Computed values

tetragonal AgAl$_{2}$LiS$_{4}$ (I$\bar{4}$, #82) by DFT (LDA) (remark: doubtful: it includes the strain energy of another functional's geometry) → ΔH$_{f}$ -1.11 eV atom⁻¹
monoclinic ordered Cs$_{1.5}$Rb$_{0.5}$PdTe$_{2}$ (C2, #5) by DFT (LDA) (remark: doubtful: it includes the strain energy of another functional's geometry) → ΔH$_{f}$ -0.82 eV atom⁻¹
CuPt-ordered Ga$_{0.5}$Al$_{0.5}$As by WC (remark: doubtful: it includes the strain energy of another functional's geometry) → ΔH$_{f}$ -0.40 eV atom⁻¹
cubic AlCoRhZr (F$\bar{4}$3m, #216) by RPA@PBEsol (remark: not the ground state; doubtful: it includes the strain energy of another functional's geometry) → ΔH$_{f}$ -0.71 eV atom⁻¹
Ta5MoN6 (Imm2) by DFT-PBEsol → ΔH$_{f}$ -1.21 eV atom⁻¹
tetragonal FLaS$_{2}$Sr (P4/nmm, #129) by r2SCAN+SOC → ΔH$_{f}$ -2.96 eV atom⁻¹
rhombohedral GeH$_{3}$Rb (R3m, #160) by DFT (LDA) → ΔH$_{f}$ -0.29 eV atom⁻¹
rhombohedral AsLiSn (R$\bar{3}$m, #166) by PET-OMAD-S (machine-learned potential) → ΔH$_{f}$ -0.38 eV atom⁻¹